r²SCAN gives an O atom (bonded to 2 In, 1 Ga and 1 Zn; 2.98 Å from the defect) at an O vacancy holding two H (charge 0; as two H on metals; the missing O was bonded to 2 In and 2 Zn; nearest metals In at 2.0 Å, Zn at 2.2 Å, In at 2.3 Å, Zn at 2.5 Å and Zn at 3.5 Å) in reduced-density amorphous InGaZnO₄ (ρ = 5.53 g cm⁻³) (remark: such values missed their lab check; a learned potential made the glass) a ¹⁷O NMR quadrupolar coupling parameter C_Q of -2.47 MHz and an EFG tensor asymmetry of 0.54.